O vacancy near the Al2O3/In-terminated InP(001) interface, 3.3 Å into the amorphous Al2O3 from interface 2, the lower cation-terminated (001) face of InP against Al2O3, at a site bonded to 3 Al by HSE06 hybrid DFT (remark: one site in one model; one charge is only metastable; a nearby site is lower; a lower state of another sort isn't counted; includes a wider rearrangement of the stack; a lower structure may be missing; this method missed its lab check) → trap energy ET − EV for the +2/0 transition, with respect to the a-Al2O3 valence band 3.01 eV, CTL (+2/0) depth below the a-Al2O3 CBM 2.42 eV
interstitial H near the interface of amorphous Al2O3 on ZnO(11-20), within amorphous Al2O3, 1.9 Å off interface 1, attached to 1 O in charge state q = +1, to 1 Al in charge state q = -1 by HSE06 hybrid DFT (remark: one site in one model; one charge is only metastable; this method missed its lab check) → trap energy ET − EV for the +1/-1 transition, with respect to the a-Al2O3 valence band 3.42 eV, CTL (+1/-1) depth below the a-Al2O3 CBM 2.01 eV
In on Al's site near the interface of Al2O3 on As-terminated In0.5Ga0.5As(001), 5.1 Å into amorphous Al2O3 from interface 1, the upper As-terminated In0.5Ga0.5As(001) face against Al2O3, site bonded to 5 O by HSE06 hybrid DFT (remark: one site in one model; one charge is only metastable; the glass itself may hold the carrier; includes a wider rearrangement of the stack; not converged with the cell's size; this method missed its lab check) → trap energy ET − EV for the 0/-2 transition, with respect to the a-Al2O3 valence band 4.65 eV, CTL (0/-2) depth below the a-Al2O3 CBM 0.79 eV
F-decorated O vacancy near the interface of amorphous Al2O3 on amorphous SiO2, in the amorphous Al2O3, 0.5 Å away from interface 2 by TASK (remark: one site in one model; the same calculation in HSE06 missed its lab check) → trap energy ET − EV for the +1/-1 transition, with respect to the a-Al2O3 valence band 4.40 eV
hydrogen interstitial close to the amorphous HfO2/amorphous Al2O3 interface, 1.0 Å inside a-Al2O3 from interface 1, coordinated by 1 O (q = +1) or by 1 Al and 1 Hf (q = -1) by HSE06 hybrid DFT (remark: one site in one model; a metastable level; the H stays a proton, with its electrons on the stack's own atoms; this method missed its lab check) → trap energy ET − EV for the 0/-1 transition, with respect to the a-Al2O3 valence band 2.60 eV, CTL (0/-1) depth below the a-Al2O3 CBM 2.84 eV
interstitial O near the interface of amorphous Al2O3 on amorphous In3GaZn2O8, 3.6 Å into the amorphous Al2O3 from interface 1, bonded to 1 Al + 1 In + 1 O at charge +1, bonded to 3 Al at charge -2 by HSE06 hybrid DFT (remark: one site in one model; a metastable level; not converged with the cell's size; this method missed its lab check) → trap energy ET − EV for the -1/-2 transition, with respect to the a-Al2O3 valence band 1.68 eV, CTL (-1/-2) depth below the a-Al2O3 CBM 3.76 eV